wurtzite Al₀.₆₇Sc₀.₃₃N in which Si replaces 8.33% of the cations and C replaces 8.33% of the anions (stress-free, one quasi-random Al28Sc16Si4C4N44 cell, single domain) was studied in r²SCAN+rVV10 (remark: this method missed its lab check), where its 33 component of the piezoelectric strain tensor d equals 23.2 pm/V, its 31 component of the piezoelectric strain tensor d equals -8.1 pm/V, its 15 component of the piezoelectric strain tensor d equals -2.0 pm/V and its piezoelectric strain coefficient d33,f of a laterally clamped film, along c equals 13.10 pm/V.

Pca2_1 ZrO₂:Si (6.25% of cation sites) with the dopants placed in successive adjacent cation planes perpendicular to the polar phase's c axis (stress-free, Zr30Si2O64 cell, single domain, axis 1 the long one and 3 along the polarization as counted from fluorite) was studied in r²SCAN+rVV10 (remark: not checked against measurements), where its 33 component of the piezoelectric strain tensor d equals -2.5 pm/V, its 31 component of the piezoelectric strain tensor d equals -2.5 pm/V, its 32 component of the piezoelectric strain tensor d equals -4.4 pm/V, its 15 component of the piezoelectric strain tensor d equals -3.9 pm/V, its 24 component of the piezoelectric strain tensor d equals 10.4 pm/V and its piezoelectric strain coefficient d33,f of a laterally clamped film, along c equals -4.59 pm/V.

Within DFT (r2SCAN), wurtzite-type AlN with magnesium substituted on 12.5% and titanium on 12.5% of the cation sites (stress-free, one quasi-random Al36Mg6Ti6N48 cell, single domain) (remark: the same calculation in r2SCAN+rVV10 missed its lab check) is found to have a 33 component of the piezoelectric strain tensor d of 9.8 pm/V, a 31 component of the piezoelectric strain tensor d of -3.6 pm/V, a 15 component of the piezoelectric strain tensor d of -2.1 pm/V and a piezoelectric strain coefficient d33,f of a laterally clamped film, along c of 6.82 pm/V.

Within DFT (r2SCAN), Al,Ta-codoped polar orthorhombic ZrO₂ (Pca2₁) with 6.25% Al and 6.25% Ta on the cation sites (stress-free, one quasi-random Zr28Al2Ta2O64 cell, single domain, axis 1 the long one and 3 along the polarization as counted from fluorite) (remark: not checked against measurements) is found to have a 33 component of the piezoelectric strain tensor d of -2.4 pm/V, a 31 component of the piezoelectric strain tensor d of -9.6 pm/V, a 32 component of the piezoelectric strain tensor d of -2.7 pm/V, a 15 component of the piezoelectric strain tensor d of -8.5 pm/V, a 24 component of the piezoelectric strain tensor d of 11.1 pm/V and a piezoelectric strain coefficient d33,f of a laterally clamped film, along c of -5.07 pm/V.

Al,Nb-codoped polar orthorhombic HfO₂ (Pca2₁) with 3.12% Al and 3.12% Nb on the cation sites (stress-free, one quasi-random Hf30AlNbO64 cell, single domain, axis 1 the long one and 3 along the polarization as counted from fluorite) was studied in DFT-PBEsol (remark: not checked against measurements), where its 33 component of the piezoelectric strain tensor d equals -2.0 pm/V, its 31 component of the piezoelectric strain tensor d equals -4.0 pm/V, its 32 component of the piezoelectric strain tensor d equals -1.8 pm/V, its 15 component of the piezoelectric strain tensor d equals -3.7 pm/V, its 24 component of the piezoelectric strain tensor d equals 8.2 pm/V and its piezoelectric strain coefficient d33,f of a laterally clamped film, along c equals -3.69 pm/V.

Al,V-codoped polar orthorhombic HfO₂ (Pca2₁) with 3.12% Al and 3.12% V on the cation sites (stress-free, one quasi-random Hf30AlVO64 cell, single domain, axis 1 the long one and 3 along the polarization as counted from fluorite) was studied in r²SCAN+rVV10 (remark: not checked against measurements), where its 33 component of the piezoelectric strain tensor d equals -1.9 pm/V, its 31 component of the piezoelectric strain tensor d equals -6.7 pm/V, its 32 component of the piezoelectric strain tensor d equals -1.5 pm/V, its 15 component of the piezoelectric strain tensor d equals -6.0 pm/V, its 24 component of the piezoelectric strain tensor d equals 9.2 pm/V and its piezoelectric strain coefficient d33,f of a laterally clamped film, along c equals -4.03 pm/V.

Within r²SCAN+rVV10, scandium-doped wurtzite AlN (25% of cation sites) with dopants only in alternate basal planes (stress-free, Al36Sc12N48 cell, single domain) is found to have a 33 component of the piezoelectric strain tensor d of 10.9 pm/V, a 31 component of the piezoelectric strain tensor d of -4.2 pm/V, a 15 component of the piezoelectric strain tensor d of -3.2 pm/V and a piezoelectric strain coefficient d33,f of a laterally clamped film, along c of 6.88 pm/V.

Within DFT-PBEsol, wurtzite-type AlN with boron substituted on 8.33% and gadolinium on 8.33% of the cation sites (stress-free, one quasi-random Al40B4Gd4N48 cell, single domain) (remark: the same calculation in r2SCAN+rVV10 missed its lab check) is found to have a 33 component of the piezoelectric strain tensor d of 8.5 pm/V, a 31 component of the piezoelectric strain tensor d of -3.4 pm/V, a 15 component of the piezoelectric strain tensor d of -3.7 pm/V and a piezoelectric strain coefficient d33,f of a laterally clamped film, along c of 5.89 pm/V.